First-principles data

crystal & symmetry & system & method & remark & result \\
\hline
substitution of NH$_{3}$ for H$_{2}$O in aqueous [TiO(H$_{2}$O)$_{5}$]²⁺ to form [TiO(NH$_{3}$)(H$_{2}$O)$_{4}$]²⁺ & - & - & r2SCAN-D4/SMD//B3LYP-D4 with no outer waters & not checked against measurements, and ωB97M-V/SMD's mean absolute error on binding constants is 8.1 log units & decadic logarithm of K$_{eq}$ at 25 °C 5.4 \\
rutile TiO$_{2}$ & P4$_{2}$/mnm, no. 136 & $\mathrm{Ir_{Ti}}$ & DD-RSH-CAM & a further charge may be stable & max. stable charge state q 3 e; lowest stable charge state -1 e \\
amorphous InGaZnO_x (In/Ga/Zn molar ratio 1/1/2) & - & O atom (bonded to 1 In and 3 Zn; 3.79 Å from the defect) at an O vacancy holding one H (charge +1; as H on metal; the missing O was bonded to 1 In, 1 Ga and 2 Zn; nearest metals Zn at 1.9 Å, Ga at 1.9 Å, In at 2.2 Å, Zn at 2.4 Å and In at 3.4 Å) & LAK on r2SCAN geometries & such values missed their lab check; a learned potential made the glass; the sign means little, as η is near 1 & ¹⁷O QCC (C_Q) -2.54 MHz \\
(OH + H)/Si$_{0.5}$Ge$_{0.5}$(100) (Si–OH and Ge–H on each dimer, alternate sides of the row) & - & surface Si atom (bonded to O, Si and Ge, and to O of the adsorbate; 1.5 Å below the adsorbate-free surface's top heavy atom) beside reacted CO2 (inserted into a surface Ge-Si bond), θ = 0.82 nm⁻² & r2SCAN on r2SCAN+rVV10 geometries & one random arrangement of the alloy; other products may be lower & atoms-in-molecules (AIM) charge on Si in the ground state 1.66 e; net Bader charge of the core-ionized silicon atom, core-hole charge included 1.09 e \\
bare RuAl(110) & - & S atom (bonded to 2 Ru and Al of the surface) of reacted COS (split into CO (on Ru) and S (on Al and Ru)), coverage 1.00 per nm² & r2SCAN ΔSCF on r2SCAN+rVV10 geometries & its lab check passed, but had no case like this; other products may be lower & S 2p3/2 binding energy (referenced to the Fermi level, calibrated to one measured line) 161.31 eV \\
individual Ni atom on the (111) surface of Ag & - & - & r2SCAN+rVV10 & this method missed its lab check on barriers & ΔE$_{hop}$, easy direction 0.074 eV \\
polar o-Hf$_{0.5}$Zr$_{0.5}$O$_{2}$ with 18.8% of the cations replaced by Eu and 4.69% of the O sites left vacant as compensation & - & no applied stress, random alloy modelled by one Hf$_{13}$Zr$_{13}$Eu$_{6}$O$_{61}$ SQS, single-domain, axis convention: 1 the longest axis, 3 parallel to P on the fluorite-referenced branch & r2SCAN+rVV10 & not checked against measurements; the polar phase is strongly distorted; a more distorted form of the stress-free polar phase is lower & piezoelectric tensor component d$_{33}$ -1.8 pm/V; piezoelectric tensor component d$_{31}$ 4.2 pm/V; piezoelectric tensor component d$_{32}$ -2.0 pm/V; piezoelectric tensor component d$_{15}$ 1.7 pm/V; piezoelectric tensor component d$_{24}$ 11.7 pm/V; clamped-film piezoelectric coefficient d33,f along c -1.34 pm/V \\
Σ7 (21-30)[0001] symmetric tilt grain boundary in hcp Re & - & - & PBEsol & not checked against measurements; the work of separation may be too high; may not be converged; the cut leaves faces that lie above the crystal's plain ones & interfacial work of separation 5.84 J m⁻² \\